bilayer of α-In2Se3 (fourfold side up) on α-In2Se3 (fourfold side down) midway between AbBcA BaCcB and AbBcA CbAaC stacking, under -4% biaxial strain, stacking listed bottom to top, anions in uppercase by rev-vdW-DF2 (remark: not checked against measurements; a layer's own planes slip at some shifts, so it may keep its form only by symmetry; sensitive to the choice of valence shells) => energy relative to AbBcA BaCcB stacking 18.33 meV per unit cell, interlayer spacing between the facing atomic planes 3.138 Å